With r²SCAN+SOC, we obtain for Ta substituting for Ti (next to 4 Cu and 4 Ru) in Ti4Ru3Cu (Pmmm) (1 in 16) (remark: doubtful: it includes the strain energy of another functional's geometry) a substitution energy E<sub>sub</sub> of 0.49 eV.
With r²SCAN+rVV10+SOC, we obtain for the (110) surface of Pb4CdS5 (I4) (6.5 Å film) a calculated E<sub>g</sub> of 1.71 eV.